Computed values

With RPBE, we obtain for diffusion of Cl along the Σ9 (114)[1-10] symmetric tilt grain boundary of fcc Rh (remark: the same calculation in r2SCAN missed its lab check) an E_seg relative to the most stable bulk Rh site (negative = bound) of -0.86 eV.